r2SCAN-D4//ωB97X-D3(BJ) predicts that the gas-phase formation of NbClI$_{4}$ and SiCl$_{3}$I from NbI$_{5}$ and SiCl$_{4}$ via ligand exchange (remark: not checked against measurements) has a ΔH$_{r}$(T = 298 K) of 8.0 kJ/mol.
DD-RSH-CAM predicts that substitutional As on the Sn site in dizinc stannate [P4$_{1}$22] (remark: a lower state may be missing; a further charge may be stable; this method missed its lab check) has a most positive stable charge state of 1 e and a lowest stable charge state q of -1 e.
rev-vdW-DF2 gives CH3F adsorbed on Al-terminated Ni2Al3(10-11) a d$_{min}$(F–Al), adsorbate F to surface Al of 2.16 Å, a longest carbon-hydrogen bond length in the adsorbate of 1.10 Å and an intra-adsorbate C–F bond length of 1.44 Å.
r2SCAN+rVV10 gives a bilayer of H-WSTe (S-W-Te from the bottom) on H-WSTe (Te-W-S from the bottom) sliding from AbA BaB to AbA CbC stacking (sites lettered from the bottom, anions in capitals) (remark: not checked against measurements) a unit-cell parameter frozen at the single-layer value of 3.350 Å, a magnitude of the electrostatic potential step across a lone H-WSTe layer on this lattice of 1.459 V, an AbA BaB interlayer binding energy of 21.59 meV Å⁻², a sliding energy barrier from AbA BaB stacking of 15.40 meV per unit cell, an area-normalized sliding barrier from the AbA BaB state of 1.584 meV Å⁻² and a sliding energy barrier from AbA CbC stacking of 14.29 meV per unit cell.
rev-vdW-DF2 predicts that (CH3)2NNH2 on Rh(111) in the presence of preadsorbed EtCp (1.9 ligands/nm²) (periodic surface cell of 1.57 square nanometres) (remark: this method missed its lab check on clean surfaces; the clean surface's cell may differ in width) has a change in E$_{ads}$ with respect to the pristine surface (positive = less strongly bound) of 0.52 eV.
ωB97M-V/C-PCM//B3LYP-D4 predicts that the breaking of the Ge-Si bond in a cluster model of SiGe, GeH$_{2}$(SiH$_{3}$)-SiH$_{3}$, on reaction with OH⁻ in the aqueous phase (6 further explicit waters, etchant at 1 mol/L, direct path with no adduct) (remark: this method missed its lab check) has a ΔG$_{RC}$ relative to isolated reactants (T = 25 °C) of 37.5 kJ/mol, a ΔG(separated reactants → intermediate) at 25 °C, with the bond cleaved and a new substituent on the central atom of 107.9 kJ/mol, a Gibbs free energy of the second transition state (H transfer) relative to the separated reactants at 25 °C of 121.3 kJ/mol and a Gibbs free energy change from the separated reactants to the product complex at 25 °C of 23.6 kJ/mol.
r²SCAN predicts that a defect pair of interstitial Cu and substitutional C on the O site in alpha-quartz silicon(IV) oxide [P3$_{2}$21] (net spin 1 μB at charge -2 and 0 μB at charge -3, in a metastable form at charge -2) (remark: one charge is never the lowest (negative U); an unsure charge correction; such barriers missed their lab check, and real ones can be far lower) has a classical barrier for electron capture at charge state -2 (configuration-coordinate diagram) of 0.05 eV and a Marcus barrier for electron capture in charge state -2 of 0.11 eV.
optB88-vdW//rev-vdW-DF2 gives the reaction cyclo[CH2CH2CHCHCH]* → CpH* + H* on Si-terminated ZrSi2(021) (axes c < a < b) (remark: not checked against measurements) an energy change of the surface reaction, each species adsorbed on its own of -0.07 eV.
HSE06 predicts that a defect pair of interstitial O and substitutional Ti on the Si site in 4H-carborundum [P6$_{3}$mc] (in its lowest form at each charge) (remark: not checked against measurements) has a Fermi level above E$_{V}$ at which the stable charge state changes between +1 and 0, for a hydrostatic volume change of -1.5% of 0.141 eV, a Fermi level above E$_{V}$ at which the stable charge state changes between +1 and 0, for a hydrostatic volume change of +1.5% of 0.111 eV, a defect level E(+1/0) − E$_{v}$, (001) biaxial strain of +2% of 0.591 eV, a (+1/0) charge transition level above the VBM at -1% strain under uniaxial stress along [100], most favorable defect orientation of 0.014 eV and a (+1/0) charge transition level above the VBM at +1% strain under uniaxial stress along [100], most favorable defect orientation of 0.235 eV.
r2SCAN-D4//ωB97X-D3(BJ) predicts that the gas-phase ion-pair formation e⁻ + ScCl2(OtBu) → ScCl(OtBu)⁺ + Cl⁻ + e⁻ (remark: not checked against measurements) has a thermodynamic threshold energy at 0 K of 7.78 eV.
HSE06 predicts that a vacant oxygen site near the boundary between amorphous SiO$_{2}$ and the (010) face of β-phase Ga$_{2}$O$_{3}$ (2.4 Å into the β-Ga2O3 from interface 1, at a site bonded to 4 Ga) (remark: one site in one model; a metastable level; this method missed its lab check) has a thermodynamic transition level ε(+2/+1) relative to the β-Ga$_{2}$O$_{3}$ VBM of 3.70 eV, a transition level below conduction band of β-Ga2O3 (+2/+1) of 0.50 eV, a defect level (+2/+1) above E$_{V}$ of a-SiO$_{2}$ of 4.19 eV, an E$_{C}$ − E$_{t}$ (+2/+1, a-SiO$_{2}$) of 3.28 eV, a thermodynamic transition level ε(+1/0) relative to the β-Ga$_{2}$O$_{3}$ VBM of 2.93 eV and a transition level below conduction band of β-Ga2O3 (+1/0) of 1.26 eV.
DD-PBE0 on HSE06 geometries predicts that Al on Ti's site next to interstitial H in rutile TiO2 [P42/mnm] (charge +1, spin 1/2, about C1 symmetry, nucleus: O with 3 Ti at 1.90 to 2.12 Å, 2.73 Å from the atom with the most spin) has a Fermi contact hyperfine coupling a$_{iso}$ of ¹⁷O of -5.09 MHz, an electron–nuclear dipolar coupling constant T for ¹⁷O (A∥ = A$_{iso}$ + 2T) of -6.07 MHz and a Voronoi atomic spin population ρ of 0.035 electrons.
HISS gives a defect pair of a vacant As site and substitutional C on the As site in zinc-blende gallium monoarsenide (net spin 1 μB at charge +1 and 0 μB at charge 0) (remark: one charge is never the lowest (negative U); such values missed their lab check) an E$_{em}$ for electron capture at q = +1 (vertical, if radiative) of 0.68 eV and an optical ionization energy (vertical) for hole detrapping from charge +1 of 1.04 eV.
HSE06 ΔSCF on r2SCAN geometries gives a Ga atom (with a share of the trapped electrons; neighbours O at 1.92, 1.93, 1.97 and 2.11 Å; nearest metal Ga at 2.50 Å; 1.78 Å from the defect) at an O vacancy holding one H (charge -1; as H on metal; the missing O was bonded to 3 Ga; nearest metals Ga at 1.8 Å, Ga at 1.8 Å, Ga at 2.0 Å, Ga at 3.3 Å and Ga at 3.6 Å) in a-InGaO (In:Ga = 1:5) (remark: not checked against measurements; a learned potential made the glass; metals trap two of the electrons, and in HSE06 such forms are almost never as stable as charge +1; without the cell's charged background, about 0.2 eV higher per unit of positive charge) a Ga 2p binding energy relative to the average for gallium in the defect-free film of -0.90 eV.
HSE06 ΔSCF gives an O atom (bonded to 1 In at 2.02 Å and 2 Hf at 2.11 to 2.12 Å; 2.4 Å from the defect's centre; 0.3 Å into the amorphous In3GaZn2O8 from the interface) at an O vacancy (charge 0; 0.7 Å into the amorphous In3GaZn2O8 from the interface) in a stack of amorphous HfO2 on amorphous In3GaZn2O8 (remark: atoms' shifts narrowly missed their lab check; one small model of the interface) an oxygen 1s binding energy minus its average over the interior of the amorphous In$_{3}$GaZn$_{2}$O$_{8}$ lacking the defect of -0.39 eV.
harmonic transition-state theory on rev-vdW-DF2 gives the reaction Cu(hfac)(cod)* → Cu(CF3C(O)CC(CF3)O)(cod)* + H* on Al-terminated θ-CuAl2(001) precovered with 21.9 Cu per nm² (1.83 nm² cell, cod: 1,5-cyclooctadiene, hfac: hexafluoroacetylacetonate) (remark: this method missed its lab check on clean surfaces' barriers; the barrier may be far too high, as the path may not begin at the reactant's lowest pose; counts from the reactant's rearranged layer; the top may be too high, as its layer is in a higher form than the reactant's; the layer is metastable; may be too fast, as any rise to the separated fragments isn't counted) a log10 of the fraction of gas-phase collisions with the surface that lead to reaction at 300 °C of 0.0.
PBEsol + Boltzmann transport gives rock-salt TaC [Fm-3m] (remark: the same calculation in r2SCAN missed its lab check; the phonons aren't converged) a resistivity due to electron-phonon scattering at 295 K of 15.3 μΩ·cm and a resistivity due to electron-phonon scattering at 373 K of 20.1 μΩ·cm.
HSE06 predicts that a defect pair of N at a substitutional site and In at a substitutional site in alpha-germanium (at the measured lattice, charge -1, spin 1/2, about C3v symmetry, nucleus: Ge with 4 Ge at 2.45 to 2.46 Å, 9.72 Å from the atom with the most spin, mean of 3 alike) (remark: the cell is far too small for this state; sensitive to the k-mesh; rough, as it's sensitive to the k-mesh; the isotropic part lacks core polarization) has a smallest-magnitude principal value of the ⁷³Ge hyperfine tensor of -6.66 MHz, a principal HFCC A(⁷³Ge), intermediate in magnitude of -6.66 MHz and a germanium-73 hyperfine interaction along the principal axis of strongest coupling of -7.06 MHz.
r2SCAN ΔSCF on r2SCAN+rVV10 geometries gives a Si atom (in C4H12NSi; bonded to N and 2 C, and to C of the surface) of reacted SiMe3(NMe2) (split into C4H12NSi (on C) and CH3 (on C)) on symmetrically dimerized bare diamond(100)(2×1) surface (coverage 0.99 per nm²) (remark: not checked against measurements; other products may be lower) a Si 2p3/2 core-level shift (CLS) referenced to Si with one N and 3 C neighbors in the free SiMe3(NMe2) molecule of 0.53 eV, an initial-state part of the Si 2p3/2 BE shift, referenced to Si bonded to N and 3 C in gaseous SiMe3(NMe2) of 2.07 eV and a core-hole screening (final-state) term of the Si 2p3/2 shift relative to Si bonded to N and 3 C in gaseous (CH3)3SiN(CH3)2 of -1.54 eV.
harmonic transition-state theory on rev-vdW-DF2 predicts that the surface reaction MoO$_{2}$I$_{2}$_ads → MoO$_{2}$I_ads + I_ads on Mo(321) with 7.2 × 10¹⁴ cm⁻² of preadsorbed CO (1.11 nm² cell) (remark: this method missed its lab check on clean surfaces' barriers; the saddle has no imaginary mode on a rigid slab; the surface itself rearranges; the layer rearranges into a higher form than its reference, and a lower one may exist; may be too fast, as any rise to the separated fragments isn't counted) has a log10 of the reactive sticking coefficient at 300 °C, neglecting site blocking by the layer of 0.0.
HSE06 + a hydrogenic model with r2SCAN's band mass predicts that interstitial K in rock-salt lead monoselenide (remark: a lower state may be missing; the guest may have taken a host atom's site; spin-orbit coupling matters here, and is left out; this method missed its lab check) has a (0/+) level relative to the valence band maximum of 0.72 eV and a (0/+) level's depth below the conduction band minimum of 0.00 eV.
r2SCAN+rVV10 predicts that a single Sb adatom on the Au(100) surface has a d$_{min}$(adatom–Au) at the lowest-energy adsorption site of 2.70 Å, a z$_{ad}$ − z$_{top}$(clean) at the lowest-energy site of 1.65 Å, a Bader charge at the lowest-energy site of 0.55 e and a size of the adatom's Hirshfeld spin moment at its lowest-energy binding site of 0.00 μ_B.
r2SCAN+rVV10 gives the reaction HF(g) → HF(surface, split or whole) on GaN(10$\bar{1}$0) with 1.0 × 10¹⁴ HF cm⁻² adsorbed, terminated by one F on each top Ga and one H on each top N (0.99 nm² cell) (remark: not checked against measurements) an integral reaction energy at this coverage, averaged from zero coverage of -0.62 eV.
r2SCAN+rVV10 predicts that the reaction GeH4(g) → GeH3* + H* (dissociative adsorption; GeH3 goes to the N atom and H to the Al atom) at two bonded surface atoms (bare Al and bare N) on clean (11$\bar{2}$0) surface of AlN (1.07 nm² cell) (remark: so low a frequency is only rough) has a lower limit for the imaginary reaction-coordinate frequency of the activated complex of 111 cm⁻¹.